- ordered In0.25Ga0.75As0.5Sb0.5(11-20) surface (P3m1, #156), film thickness 8.6 Å: DFT (r2SCAN) computed energy gap 1.29 eV